Calculated properties

Zr2TiSnS2Se6 (P1) by optPBE-vdW (remark: doubtful: it includes the strain energy of another functional's geometry) -> energy of mixing ΔE_mix (reference states: ZrSnSSe3 and ZrTiSSe3, both in space group Cm) 5.176 meV atom⁻¹